With DFT (PBE), we obtain for a (100) slab of orthorhombic CdS₂SeZn₂ [Imm2] (4.0 Å film) an avg. NN distance rNN of 2.323 Å, a film thickness (nucleus to nucleus) of 4.393 Å and a min. internuclear distance of 2.259 Å. With PW91, we obtain for hexagonal vanadium monoselenide [P6₃/mmc] (remark: not the ground state) an electronic density of states near the Fermi level (within about 0.4 eV) of 1.040 states/eV per atom, a spin polarization near EF of 41.93 % and a largest local spin magnetic moment μ_spin of 1.767 μ_B. With DFT (PBEsol), we obtain for a (010) slab of monoclinic As₂GaIn₂Sb [Cm] (8.6 Å film) an E_surf of 0.49 J m-2. Calculations on a sheet of Sn3S2Se4 [Cm] (1 layer) with PBE+D3(BJ) yield a ΔHf of -0.34 eV/atom. With DFT (PBE), we obtain for YIn2N3 [Cmcm] a V/N of 15.9 Å³/atom. Calculations on Sb_Hf (site 1 of 2) in hexagonal Hf₃ReS₈ (hafnium rhenium sulfide) [P6̄m2] (1 in 9) with PBE+D3(BJ) yield an a-axis lattice constant of 3.439 Å, a c-axis length of 23.91 Å, a mean dopant-site bond length (CN = 6) of 2.670 Å and a relative change in mean atomic volume of 0.574 %. Calculations on a (112̄0) slab of trigonal ordered MgSe₀.₂₅Te₀.₇₅ [P3m1] (11.3 Å film) with DFT-LDA yield a valence band maximum below the vacuum level of 6.09 eV. With PBE0@PBE, we obtain for a sheet of Bi3SbS2Te4 [Cm] (2 layers) (remark: doubtful) a valence band maximum below the vacuum level of 5.39 eV. With DFT-LDA, we obtain for a (112̄0) slab of rhombohedral ordered Sn₀.₅Ge₀.₅S₀.₅Te₀.₅ [R3m] (4.1 Å film) a valence band maximum below the vacuum level of 5.02 eV. Calculations on orthorhombic La₄CuNiO₈ (lanthanum copper nickel oxide) [Cmmm] with PBE+U yield a magnetic moment per atom of 0.14 Bohr magnetons per atom. Calculations on C substituting for N (next to 1 Nb and 5 Ta) in Ta2NbN3 [Cm] (11.1% C) with DFT (PBE) (remark: doubtful) yield an electronic density of states near the Fermi level (within about 0.4 eV) of 0.228 states/eV per atom. With DFT (PBEsol), we obtain for HfZrO4 [I41/a] a volumetric mass density of 8.403 g/cm3, an avg. NN distance rNN of 2.070 Å, an a-axis lattice constant of 5.056 Å, a c-axis length of 10.32 Å, an average distance between Hf and its 4 nearest neighbours of 2.070 Å and an average distance between Zr and its 4 nearest neighbours of 2.070 Å.